Computed values

Compound  System  Theory  d(Br–In) of the new bond in the product [Å]
InF3(01-12)  ligand transfer F* + HBr → Br* + HF, which hands Br to a top In atom (originally bonded to 6 F), 1.17 nm² cell  r2SCAN+rVV10  2.69